DFT results

- α-cristobalite SiO<sub>2</sub>(101) at a coverage of 4.9 NH<sub>2</sub> nm⁻², band of the Si-N stretch of NH2 bonded to Si (mixed with the motion of the slab's own bonds; 7 modes per cell), 1.6 nm² cell: r²SCAN+rVV10 (remark: such values missed their lab check in r2SCAN+rVV10; one of several forms of this termination) lower end of the band's harmonic frequency range 870 cm⁻¹, ω<sub>harm</sub> (highest mode of the band) 891 cm⁻¹
- H-terminated Si(100)-(2×1) (one H per dimer atom), band of the bend of SiH bonded to three Si (4 modes per cell) at the reacting site before the step Si-H* + MoO2Cl2 → Si-MoO2Cl* + HCl, 1.2 nm² cell: r²SCAN+rVV10 lower end of the band's harmonic frequency range 613 cm⁻¹, ω<sub>harm</sub> (highest mode of the band) 621 cm⁻¹